PbPd2Ca5 (space group I4/mcm), no spin; r2SCAN meta-GGA; mass per unit volume 4.54 g/cc; cohesive energy of the solid 3.33 eV atom⁻¹; electronic DOS g(EF) 0.53 per eV per atom
CuMgLi (space group Pnma); r2SCAN meta-GGA; mass per unit volume 3.41 g/cc; cohesive energy of the solid 2.42 eV atom⁻¹; electronic DOS g(EF) 0.333 per eV per atom
AlLiCs2I6 (space group Fm-3m); r2SCAN+rVV10; mass per unit volume 4.64 g/cc; energy above the lowest-energy combination of other phases 68 meV per atom; cohesive energy of the solid 2.84 eV atom⁻¹
Sr3Co2O6 (space group C2/m); r2SCAN+U; mass per unit volume 5.29 g/cc; energy above the lowest-energy combination of other phases 4 meV per atom
IrAuS2 (space group R-3m); vdW-DF3-opt2; mass per unit volume 9.78 g/cc; energy above the lowest-energy combination of other phases 17 meV per atom
FeVF6 (space group R-3); r2SCAN+U; mass per unit volume 3.67 g/cc; energy above the lowest-energy combination of other phases 1 meV per atom
Rb2TeSe4 (space group C2/m); r2SCAN+rVV10; mass per unit volume 4.58 g/cc; energy above the lowest-energy combination of other phases -29 meV per atom; cohesive energy of the solid 2.89 eV atom⁻¹
Fe2VAl (space group Fm-3m); DFT (PBE); mass per unit volume 6.79 g/cc; energy above the lowest-energy combination of other phases -195 meV per atom; cohesive energy of the solid 5.09 eV atom⁻¹; electronic DOS g(EF) 0.06 per eV per atom
Fr2IBr5 (space group Fmmm); r2SCAN+rVV10; mass per unit volume 4.87 g/cc; energy above the lowest-energy combination of other phases 30 meV per atom
Al4Ni3Sc3 (space group Im-3m); r2SCAN meta-GGA; mass per unit volume 4.24 g/cc; energy above the lowest-energy combination of other phases 197 meV per atom; cohesive energy of the solid 4.50 eV atom⁻¹; electronic DOS g(EF) 0.56 per eV per atom
Fe3O2F5 (space group C2); r2SCAN+U; mass per unit volume 4.33 g/cc; energy above the lowest-energy combination of other phases 19 meV per atom
ScHf2V2F15 (space group R3c); r2SCAN+U; mass per unit volume 4.13 g/cc; energy above the lowest-energy combination of other phases 12 meV per atom
chalcopyrite CuTlSe2; r2SCAN meta-GGA; mass per unit volume 6.88 g/cc; energy above the lowest-energy combination of other phases -10 meV per atom; cohesive energy of the solid 3.06 eV atom⁻¹; electronic DOS g(EF) 0.03 per eV per atom; vs measured: density = 7.08 g/cm³ (chalcopyrite)
Ba2ZnB2O6 (space group R-3m); r2SCAN meta-GGA; mass per unit volume 5.53 g/cc; energy above the lowest-energy combination of other phases 22 meV per atom; cohesive energy of the solid 5.90 eV atom⁻¹
Na8V15O27 (space group Cm); r2SCAN+U; mass per unit volume 4.18 g/cc; energy above the lowest-energy combination of other phases 43 meV per atom; electronic DOS g(EF) 0.21 per eV per atom
Ag2VO4 (space group P-1); r2SCAN+U; mass per unit volume 5.70 g/cc; energy above the lowest-energy combination of other phases 19 meV per atom
HgTlF3 (space group R3m); r2SCAN meta-GGA; mass per unit volume 8.31 g/cc; cohesive energy of the solid 2.76 eV atom⁻¹
NiS2 (space group Pbca); DFT (PBE); mass per unit volume 3.59 g/cc; cohesive energy of the solid 3.90 eV atom⁻¹; vs measured: NiS2 (vaesite, pyrite type, Pa-3): density = 4.45 g/cm³ (X-ray density from cell)
Pt3Ti2Hf3C (space group P6_3/mcm); r2SCAN meta-GGA; mass per unit volume 14.10 g/cc; energy above the lowest-energy combination of other phases 30 meV per atom; cohesive energy of the solid 6.95 eV atom⁻¹; electronic DOS g(EF) 0.54 per eV per atom
Gd2CBr (space group R-3m); r2SCAN+rVV10; mass per unit volume 7.93 g/cc; cohesive energy of the solid 5.58 eV atom⁻¹; electronic DOS g(EF) 0.234 per eV per atom
LiAgMgS2 (space group Pbcn); DFT (PBE); mass per unit volume 3.08 g/cc; cohesive energy of the solid 3.29 eV atom⁻¹
Fe2Lu (space group P6_3/mmc); r2SCAN meta-GGA; mass per unit volume 10.06 g/cc; energy above the lowest-energy combination of other phases 20 meV per atom; cohesive energy of the solid 4.60 eV atom⁻¹; electronic DOS g(EF) 0.97 per eV per atom
TaSn2O2F5 (space group P-1); r2SCAN+rVV10; mass per unit volume 5.88 g/cc; energy above the lowest-energy combination of other phases 24 meV per atom; cohesive energy of the solid 5.29 eV atom⁻¹
ScFeCo (space group Imma); DFT (PBE); mass per unit volume 6.29 g/cc; energy above the lowest-energy combination of other phases -6 meV per atom; cohesive energy of the solid 5.01 eV atom⁻¹; electronic DOS g(EF) 0.88 per eV per atom
EuLi2GeS4 (space group I-42m); DFT (PBE); mass per unit volume 3.66 g/cc; energy above the lowest-energy combination of other phases -13 meV per atom; cohesive energy of the solid 3.88 eV atom⁻¹; vs measured: density = 3.694 g/cm³ (tetragonal, 173 K, calculated from X-ray cell)
ZrVW (space group Cmcm); DFT (PBE); mass per unit volume 10.25 g/cc; energy above the lowest-energy combination of other phases 6 meV per atom; cohesive energy of the solid 6.74 eV atom⁻¹; electronic DOS g(EF) 1.28 per eV per atom
LuPdZn (space group P-62m); DFT (PBE); mass per unit volume 10.06 g/cc; energy above the lowest-energy combination of other phases 9 meV per atom; cohesive energy of the solid 3.72 eV atom⁻¹; electronic DOS g(EF) 0.72 per eV per atom
EuLiAs (space group P-6m2); r2SCAN+rVV10; mass per unit volume 5.90 g/cc; energy above the lowest-energy combination of other phases 35 meV per atom; cohesive energy of the solid 3.54 eV atom⁻¹; electronic DOS g(EF) 0.56 per eV per atom
Pd2NiCl6 (space group C2/m); r2SCAN+U; mass per unit volume 3.96 g/cc; energy above the lowest-energy combination of other phases 54 meV per atom
ZnCuCsSe2 (space group I4/m); r2SCAN meta-GGA; mass per unit volume 5.11 g/cc; energy above the lowest-energy combination of other phases 71 meV per atom; cohesive energy of the solid 3.03 eV atom⁻¹
PbCsF3 (space group Pnma); r2SCAN+rVV10; mass per unit volume 6.05 g/cc; cohesive energy of the solid 4.04 eV atom⁻¹; vs measured: PbCsF3 (Pm-3m): density = 6 g/cm³
Rh2TaHf (space group I4/mmm); DFT (PBE); mass per unit volume 14.07 g/cc; energy above the lowest-energy combination of other phases 130 meV per atom; cohesive energy of the solid 7.07 eV atom⁻¹; electronic DOS g(EF) 1.07 per eV per atom